formula	symmetry	theory	drift velocity of electrons in an electric field of 100 kV/cm [10⁷ cm/s]
sodium magnesium tin sulfide Na2MgSn2S6	C2/m	ensemble Monte Carlo (on r²SCAN's valleys corrected by HSE06)	0.36
ZnAl2GeN4	I-42m	ensemble Monte Carlo (on r²SCAN's valleys corrected by HSE06)	1.96